Simulation summary

According to r2SCAN ΔSCF on r2SCAN+rVV10 geometries, a surface Al atom (bonded to 5 O; 1.4 Å below the adsorbate-free surface's top heavy atom) beside intact adsorbed SnF4 on hydroxylated α-Al2O3(0001) (15.3 bridging OH/nm²) (adsorption density 0.73 nm⁻²) (remark: its lab check passed, but had no case like this; its calibration, in a metal, may not carry over; at best metastable, as a reacted form is lower; a bond of the surface opens) has a core-level Al 2p3/2 binding energy (from the vacuum level of the adsorbate-free surface, calibrated to one measured line) of 77.97 eV. According to r2SCAN ΔSCF on r2SCAN+rVV10 geometries, a surface Al atom (bonded to 6 Ni and 4 Al, and to N of the adsorbate; 0.1 Å above the adsorbate-free surface's top heavy atom) beside intact adsorbed NH2 on pristine NiAl (110) facet (adsorption density 1.08 nm⁻²) (remark: its lab check passed, but had no case like this; its calibration, in a metal, may not carry over) has a core-level Al 2p3/2 binding energy (from the Fermi level, calibrated to one measured line) of 72.67 eV. According to PBEsol ΔSCF on r2SCAN+rVV10 geometries, a surface Al atom (bonded to 6 Ru and 4 Al, and to I of the adsorbate; 0.1 Å below the adsorbate-free surface's top heavy atom; one of 2 alike) beside intact adsorbed SiI4 on bare RuAl(110) (coverage 1.00 per nm²) (remark: its lab check passed, but had no case like this; its calibration, in a metal, may not carry over; at best metastable, as a reacted form is lower) has a core-level Al 2p3/2 binding energy (from the Fermi level, calibrated to one measured line) of 71.99 eV. At the HSE06 ΔSCF on r2SCAN+rVV10 geometries level, a surface Al atom (bonded to 3 N, and to Cl of the adsorbate; 0.1 Å above the adsorbate-free surface's top heavy atom) beside reacted SiCl4 (split into Cl3Si (on Al and N) and Cl (on Al)) on bare AlN(10-10) (coverage 1.08 per nm²) (remark: its lab check passed, but had no case like this; its calibration, in a metal, may not carry over; other products may be lower) shows a core-level Al 2p3/2 binding energy (from the vacuum level of the adsorbate-free surface, calibrated to one measured line) of 78.62 eV.